First-principles data

crystal, space group, system, theory, remark, average electron effective mass [m_0]
Y2BiSbO7, Imma, +3.6% shear strain between [001] and [010], PBE, doubtful, 0.73